Calculated properties

At the B3LYP-D4/C-PCM level, the first transition state in the aqueous cleavage of the Si-H bond of Si(SiH3)(OH)2-H (a cluster model of silicon) by water (helped by H3PO4) (3 further explicit waters, etchant at 1 mol/L, associative path; at this point: Si-O forms and H transfer) shows a d(Si–H) for the bond to the leaving group of 1.486 Å, an absolute value of the imaginary frequency of 283 cm^-1, a length of the forming Si–O bond of 1.997 Å and an angle θ between the incipient bond and the bond to the leaving group (LG) of 85 deg.
According to B3LYP-D4/C-PCM, the second transition state in the aqueous oxidation of the Si-H bond of SiH2(GeH3)-H (a cluster model of SiGe) by H2O2 with HF (3 further explicit waters, etchant at 1 mol/L, its parts already together, multistep oxidation; at this point: H-O forms, Si-H breaks and O-O breaks) has a d(Si–H) for the bond to the leaving group of 1.543 Å and an absolute value of the imaginary frequency of 554 cm^-1.
At the B3LYP-D4/C-PCM level, the first transition state in the aqueous oxidation of the Si-H bond of SiH-H on an edge of a ten-atom cage cut from silicon and capped with H, as on a (100) face (a cluster model of silicon) by H2O2 with NH3 (3 further explicit waters, etchant at 1 mol/L, its parts already together, multistep oxidation; at this point: Si-O forms) shows a d(Si–H) for the bond to the leaving group of 1.482 Å, an absolute value of the imaginary frequency of 67 cm^-1, a length of the forming Si–O bond of 2.478 Å and an angle θ between the incipient bond and the bond to the leaving group (LG) of 70 deg.
At the B3LYP-D4/C-PCM level, the first transition state in the aqueous cleavage of the Si-H bond of Si(SiH3)(OH)2-H (a cluster model of silicon) by F⁻ with NH4⁺ (3 further explicit waters, etchant at 1 mol/L, its parts already together, associative path; at this point: Si-F forms) shows a d(Si–H) for the bond to the leaving group of 1.480 Å, an absolute value of the imaginary frequency of 55 cm^-1, a length of the forming Si–F bond of 2.343 Å and an angle θ between the incipient bond and the bond to the leaving group (LG) of 79 deg.